Simulation summary

With G0W0@ωB97X-D3(BJ)//ωB97X-D3(BJ), we obtain for gaseous (SiF3)2O (name: hexafluorodisiloxane) a binding energy of occupied level 1 (counted from the highest, with levels of like energy grouped) of 15.0 eV, a binding energy of occupied level 2 (counted from the highest, with levels of like energy grouped) of 16.3 eV, a binding energy of occupied level 3 (counted from the highest, with levels of like energy grouped) of 16.9 eV, a binding energy of occupied level 4 (counted from the highest, with levels of like energy grouped) of 17.1 eV, a binding energy of occupied level 5 (counted from the highest, with levels of like energy grouped) of 17.6 eV and a binding energy of occupied level 6 (counted from the highest, with levels of like energy grouped) of 17.9 eV.

With G0W0@ωB97X-D3(BJ)//ωB97X-D3(BJ), we obtain for gaseous AsHEt (name: ethylhydridoarsenic) (remark: not checked against measurements) a binding energy of occupied level 1 (counted from the highest, with levels of like energy grouped) of 8.6 eV, a binding energy of occupied level 2 (counted from the highest, with levels of like energy grouped) of 9.9 eV, a binding energy of occupied level 3 (counted from the highest, with levels of like energy grouped) of 10.2 eV, a binding energy of occupied level 4 (counted from the highest, with levels of like energy grouped) of 11.6 eV, a binding energy of occupied level 5 (counted from the highest, with levels of like energy grouped) of 13.0 eV and a binding energy of occupied level 6 (counted from the highest, with levels of like energy grouped) of 13.4 eV.

Calculations on gaseous Pt(O2CH) (name: (formato)platinum) with G0W0@ωB97X-D3(BJ)//ωB97X-D3(BJ) (remark: not checked against measurements) yield a binding energy of occupied level 1 (counted from the highest, with levels of like energy grouped) of 9.0 eV, a binding energy of occupied level 2 (counted from the highest, with levels of like energy grouped) of 9.1 eV, a binding energy of occupied level 3 (counted from the highest, with levels of like energy grouped) of 9.4 eV, a binding energy of occupied level 4 (counted from the highest, with levels of like energy grouped) of 9.7 eV, a binding energy of occupied level 5 (counted from the highest, with levels of like energy grouped) of 9.9 eV and a binding energy of occupied level 6 (counted from the highest, with levels of like energy grouped) of 10.2 eV.

Calculations on gaseous Pt(CO)2(SMe2) (name: dicarbonyl(dimethyl sulfide)platinum) with G0W0@ωB97X-D3(BJ)//ωB97X-D3(BJ) (remark: not checked against measurements) yield a binding energy of occupied level 1 (counted from the highest, with levels of like energy grouped) of 8.1 eV, a binding energy of occupied level 2 (counted from the highest, with levels of like energy grouped) of 8.4 eV, a binding energy of occupied level 3 (counted from the highest, with levels of like energy grouped) of 8.8 eV, a binding energy of occupied level 4 (counted from the highest, with levels of like energy grouped) of 9.0 eV, a binding energy of occupied level 5 (counted from the highest, with levels of like energy grouped) of 9.7 eV and a binding energy of occupied level 6 (counted from the highest, with levels of like energy grouped) of 10.9 eV.

Calculations on gaseous LiMe (name: methyllithium) with G0W0@ωB97X-D3(BJ)//ωB97X-D3(BJ) yield a binding energy of occupied level 1 (counted from the highest, with levels of like energy grouped) of 7.5 eV.

With G0W0@ωB97X-D3(BJ)//ωB97X-D3(BJ), we obtain for gaseous FeH(CO)3 (name: tricarbonylhydridoiron) (remark: not checked against measurements) a binding energy of occupied level 1 (counted from the highest, with levels of like energy grouped) of 7.9 eV, a binding energy of occupied level 2 (counted from the highest, with levels of like energy grouped) of 8.1 eV, a binding energy of occupied level 3 (counted from the highest, with levels of like energy grouped) of 8.5 eV, a binding energy of occupied level 4 (counted from the highest, with levels of like energy grouped) of 8.6 eV, a binding energy of occupied level 5 (counted from the highest, with levels of like energy grouped) of 8.9 eV and a binding energy of occupied level 6 (counted from the highest, with levels of like energy grouped) of 9.3 eV.

Calculations on gaseous NiCl2(PH3) (name: dichloro(phosphine)nickel) with G0W0@ωB97X-D3(BJ)//ωB97X-D3(BJ) (remark: not checked against measurements) yield a binding energy of occupied level 1 (counted from the highest, with levels of like energy grouped) of 9.9 eV, a binding energy of occupied level 2 (counted from the highest, with levels of like energy grouped) of 10.2 eV, a binding energy of occupied level 3 (counted from the highest, with levels of like energy grouped) of 10.7 eV, a binding energy of occupied level 4 (counted from the highest, with levels of like energy grouped) of 10.9 eV, a binding energy of occupied level 5 (counted from the highest, with levels of like energy grouped) of 11.0 eV and a binding energy of occupied level 6 (counted from the highest, with levels of like energy grouped) of 11.2 eV.

With G0W0@ωB97X-D3(BJ)//ωB97X-D3(BJ), we obtain for gaseous InFI2 (name: fluorodiiodoindium) a binding energy of occupied level 1 (counted from the highest, with levels of like energy grouped) of 10.3 eV.

Calculations on gaseous WF2Cl (name: chlorodifluorotungsten) with G0W0@ωB97X-D3(BJ)//ωB97X-D3(BJ) (remark: not checked against measurements) yield a binding energy of occupied level 1 (counted from the highest, with levels of like energy grouped) of 8.9 eV, a binding energy of occupied level 2 (counted from the highest, with levels of like energy grouped) of 8.9 eV, a binding energy of occupied level 3 (counted from the highest, with levels of like energy grouped) of 9.9 eV, a binding energy of occupied level 4 (counted from the highest, with levels of like energy grouped) of 12.5 eV, a binding energy of occupied level 5 (counted from the highest, with levels of like energy grouped) of 12.7 eV and a binding energy of occupied level 6 (counted from the highest, with levels of like energy grouped) of 13.2 eV.

Calculations on gaseous SnH3(OMe) (name: trihydrido(methoxo)tin) with G0W0@ωB97X-D3(BJ)//ωB97X-D3(BJ) yield a binding energy of occupied level 1 (counted from the highest, with levels of like energy grouped) of 10.2 eV.

With G0W0@ωB97X-D3(BJ)//ωB97X-D3(BJ), we obtain for gaseous GaCl2(NiPr2) (name: dichloro(diisopropylamido)gallium) a binding energy of occupied level 1 (counted from the highest, with levels of like energy grouped) of 8.8 eV.

Calculations on gaseous Bi(OMe)2 (name: dimethoxobismuth) with G0W0@ωB97X-D3(BJ)//ωB97X-D3(BJ) (remark: not checked against measurements) yield a binding energy of occupied level 1 (counted from the highest, with levels of like energy grouped) of 7.7 eV, a binding energy of occupied level 2 (counted from the highest, with levels of like energy grouped) of 9.8 eV, a binding energy of occupied level 3 (counted from the highest, with levels of like energy grouped) of 10.1 eV, a binding energy of occupied level 4 (counted from the highest, with levels of like energy grouped) of 10.7 eV, a binding energy of occupied level 5 (counted from the highest, with levels of like energy grouped) of 10.7 eV and a binding energy of occupied level 6 (counted from the highest, with levels of like energy grouped) of 10.9 eV.

With G0W0@ωB97X-D3(BJ)//ωB97X-D3(BJ), we obtain for gaseous HfEt (name: ethylhafnium) (remark: not checked against measurements) a binding energy of occupied level 1 (counted from the highest, with levels of like energy grouped) of 6.1 eV, a binding energy of occupied level 2 (counted from the highest, with levels of like energy grouped) of 6.3 eV, a binding energy of occupied level 3 (counted from the highest, with levels of like energy grouped) of 7.0 eV, a binding energy of occupied level 4 (counted from the highest, with levels of like energy grouped) of 9.5 eV, a binding energy of occupied level 5 (counted from the highest, with levels of like energy grouped) of 12.6 eV and a binding energy of occupied level 6 (counted from the highest, with levels of like energy grouped) of 12.9 eV.

Calculations on gaseous Co(vtms)(CO)2(NO) (name: dicarbonyl(nitrosyl)(vinyltrimethylsilane)cobalt) with G0W0@ωB97X-D3(BJ)//ωB97X-D3(BJ) (remark: not checked against measurements; spin-contaminated) yield a binding energy of occupied level 1 (counted from the highest, with levels of like energy grouped) of 7.8 eV, a binding energy of occupied level 2 (counted from the highest, with levels of like energy grouped) of 7.9 eV, a binding energy of occupied level 3 (counted from the highest, with levels of like energy grouped) of 8.2 eV, a binding energy of occupied level 4 (counted from the highest, with levels of like energy grouped) of 8.7 eV, a binding energy of occupied level 5 (counted from the highest, with levels of like energy grouped) of 8.7 eV and a binding energy of occupied level 6 (counted from the highest, with levels of like energy grouped) of 8.7 eV.

Calculations on gaseous SiEt(NMe2)2 (name: bis(dimethylamido)(ethyl)silicon) with G0W0@ωB97X-D3(BJ)//ωB97X-D3(BJ) (remark: not checked against measurements) yield a binding energy of occupied level 1 (counted from the highest, with levels of like energy grouped) of 6.7 eV, a binding energy of occupied level 2 (counted from the highest, with levels of like energy grouped) of 8.3 eV, a binding energy of occupied level 3 (counted from the highest, with levels of like energy grouped) of 8.5 eV, a binding energy of occupied level 4 (counted from the highest, with levels of like energy grouped) of 8.8 eV, a binding energy of occupied level 5 (counted from the highest, with levels of like energy grouped) of 9.5 eV and a binding energy of occupied level 6 (counted from the highest, with levels of like energy grouped) of 10.8 eV.

Calculations on gaseous AsH(CF3) (name: hydrido(trifluoromethyl)arsenic) with G0W0@ωB97X-D3(BJ)//ωB97X-D3(BJ) (remark: not checked against measurements) yield a binding energy of occupied level 1 (counted from the highest, with levels of like energy grouped) of 9.9 eV, a binding energy of occupied level 2 (counted from the highest, with levels of like energy grouped) of 11.3 eV, a binding energy of occupied level 3 (counted from the highest, with levels of like energy grouped) of 11.7 eV, a binding energy of occupied level 4 (counted from the highest, with levels of like energy grouped) of 13.0 eV, a binding energy of occupied level 5 (counted from the highest, with levels of like energy grouped) of 15.3 eV and a binding energy of occupied level 6 (counted from the highest, with levels of like energy grouped) of 15.9 eV.

With G0W0@ωB97X-D3(BJ)//ωB97X-D3(BJ), we obtain for gaseous SrBr2 (name: strontium dibromide) a binding energy of occupied level 1 (counted from the highest, with levels of like energy grouped) of 10.1 eV.

Calculations on gaseous MoSCl4 (name: tetrachlorosulfidomolybdenum) with G0W0@ωB97X-D3(BJ)//ωB97X-D3(BJ) (remark: not checked against measurements) yield a binding energy of occupied level 1 (counted from the highest, with levels of like energy grouped) of 10.7 eV, a binding energy of occupied level 2 (counted from the highest, with levels of like energy grouped) of 11.0 eV, a binding energy of occupied level 3 (counted from the highest, with levels of like energy grouped) of 11.5 eV, a binding energy of occupied level 4 (counted from the highest, with levels of like energy grouped) of 12.5 eV, a binding energy of occupied level 5 (counted from the highest, with levels of like energy grouped) of 12.8 eV and a binding energy of occupied level 6 (counted from the highest, with levels of like energy grouped) of 13.5 eV.

With G0W0@ωB97X-D3(BJ)//ωB97X-D3(BJ), we obtain for gaseous NiF2 (name: nickel difluoride) (remark: not checked against measurements) a binding energy of occupied level 1 (counted from the highest, with levels of like energy grouped) of 12.5 eV, a binding energy of occupied level 2 (counted from the highest, with levels of like energy grouped) of 13.5 eV, a binding energy of occupied level 3 (counted from the highest, with levels of like energy grouped) of 13.7 eV, a binding energy of occupied level 4 (counted from the highest, with levels of like energy grouped) of 13.9 eV, a binding energy of occupied level 5 (counted from the highest, with levels of like energy grouped) of 14.4 eV and a binding energy of occupied level 6 (counted from the highest, with levels of like energy grouped) of 15.0 eV.

With G0W0@ωB97X-D3(BJ)//ωB97X-D3(BJ), we obtain for gaseous NbPhF4 (name: tetrafluoro(phenyl)niobium) (remark: not checked against measurements) a binding energy of occupied level 1 (counted from the highest, with levels of like energy grouped) of 9.8 eV, a binding energy of occupied level 2 (counted from the highest, with levels of like energy grouped) of 11.2 eV, a binding energy of occupied level 3 (counted from the highest, with levels of like energy grouped) of 12.7 eV, a binding energy of occupied level 4 (counted from the highest, with levels of like energy grouped) of 13.1 eV, a binding energy of occupied level 5 (counted from the highest, with levels of like energy grouped) of 13.9 eV and a binding energy of occupied level 6 (counted from the highest, with levels of like energy grouped) of 14.4 eV.

With G0W0@ωB97X-D3(BJ)//ωB97X-D3(BJ), we obtain for gaseous ZnCl(NC4H8) (name: chloro(pyrrolidino)zinc) a binding energy of occupied level 1 (counted from the highest, with levels of like energy grouped) of 8.2 eV.

Calculations on gaseous AsFCl (name: chlorofluoroarsenic) with G0W0@ωB97X-D3(BJ)//ωB97X-D3(BJ) (remark: not checked against measurements) yield a binding energy of occupied level 1 (counted from the highest, with levels of like energy grouped) of 9.1 eV, a binding energy of occupied level 2 (counted from the highest, with levels of like energy grouped) of 12.2 eV, a binding energy of occupied level 3 (counted from the highest, with levels of like energy grouped) of 12.4 eV, a binding energy of occupied level 4 (counted from the highest, with levels of like energy grouped) of 12.7 eV, a binding energy of occupied level 5 (counted from the highest, with levels of like energy grouped) of 13.0 eV and a binding energy of occupied level 6 (counted from the highest, with levels of like energy grouped) of 15.3 eV.

With G0W0@ωB97X-D3(BJ)//ωB97X-D3(BJ), we obtain for gaseous ZnEt2(thf) (name: diethyl(tetrahydrofuran)zinc) a binding energy of occupied level 1 (counted from the highest, with levels of like energy grouped) of 8.2 eV.

With G0W0@ωB97X-D3(BJ)//ωB97X-D3(BJ), we obtain for gaseous MoF5(OH) (name: pentafluoro(hydroxo)molybdenum) (remark: not checked against measurements) a binding energy of occupied level 1 (counted from the highest, with levels of like energy grouped) of 14.0 eV, a binding energy of occupied level 2 (counted from the highest, with levels of like energy grouped) of 14.9 eV, a binding energy of occupied level 3 (counted from the highest, with levels of like energy grouped) of 15.5 eV, a binding energy of occupied level 4 (counted from the highest, with levels of like energy grouped) of 16.0 eV, a binding energy of occupied level 5 (counted from the highest, with levels of like energy grouped) of 16.6 eV and a binding energy of occupied level 6 (counted from the highest, with levels of like energy grouped) of 17.7 eV.